Simulation summary

Calculations on Al2Si (space group Pmma) (no spin) with r²SCAN yield a density of 2.60 g/cm³, a cohesive energy of 3.89 eV/atom and a states at Fermi level of 0.276 per eV per atom.

With r2SCANh, we obtain for SrCa2LaMnFeNb2O12 (space group Cc) a net magnetic moment of 0.0 μB/atom.

Calculations on FeBiSr2O6 (space group #12) with r2SCAN+U yield a largest atomic moment of 3.95 μB, a magnetisation of 0.00 T and a lead of parallel spins over the best other order of -87 meV per magnetic atom.

With r2SCAN+U, we obtain for Fe10BiO16 (space group #12) a volume of 12 Å³/atom.